First-principles data

Task: estimate the HSE06+rVV10 on r²SCAN+rVV10 geometries result for one Hf atom on free-standing monolayer 1T-TiS2 with two S vacancies, one in each face and as close as they can be (remark: the same calculation in r2SCAN+rVV10 missed its lab check; the empty opening is metastable; at its deepest site the atom has taken the place of one Ti, which it pushed off; a lower state that displaces an atom of the sheet isn't counted).
Answer: binding strength at the deepest site, measured from the isolated atom (positive if bound) 7.47 eV and most favourable site energy, adatom on the perfect sheet taken as zero -1.30 eV

Q: What does DFT-HSE06 give for an O vacancy with added H and F near the interface of monoclinic HfO2(001) on amorphous SiO2 (0.7 Å into the monoclinic HfO2 from interface 1) (remark: one site in one model)?
A: The M$_{tot}$ (spin) for charge state +1 is 1 μB and the highest Hirshfeld atomic spin density, on Hf, q = +1 is 0.36 μB.